Task: estimate the DFT (PBEsol) result for rhombohedral ClNi₂Po₂ [R3̄m, No. 166].
Answer: ρ(300 K) for 8 nm × 8 nm wire 30.8 μΩ·cm

Task: estimate the strained cells' stresses (r²SCAN) result for tetragonal InO₄Sb [I4₁md, No. 109] (temperature: 300, bands: hse06, carriers: holes, doping: 19).
Answer: longitudinal elastic constant supplied to AMSET 287 GPa

Q: What does GW (G0W0 from r²SCAN) give for triclinic F₁₂Hg₃Sb₂ [P1̄, No. 2] (start: r²SCAN)?
A: The theoretical band gap Eg is 4.61 eV.

Task: estimate the r²SCAN+U result for Na3Li3Cr2F12 [Ia-3d].
Answer: mass density 3.05 g cm⁻³ and formation energy ΔEcp relative to the most competing phases -9 meV/atom
Measurements on it find a density of 2.99 g/cm³ (garnet, powder, experimental density, not X-ray).

Q: What does phonons alone in PBEsol, at 300 K give for trigonal CNaNb₂S₂ [P3̄m1, No. 164]?
A: The electron λ_mfp(300 K) is 3.2 nm.

Q: What does r²SCAN+rVV10 give for tetragonal AgAuBr₄ [P4̄2c, No. 112]?
A: The volume is 30.7 Å^3/atom.

Task: estimate the r2SCAN meta-GGA result for cubic AlHfRu₂ [Fm3̄m, No. 225].
Answer: E_form -0.81 eV/atom

Task: estimate the isotropic Eliashberg theory in PBEsol result for ScZrN2 [P4/mmm].
Answer: Tc (isotropic Migdal–Eliashberg) 0.6 K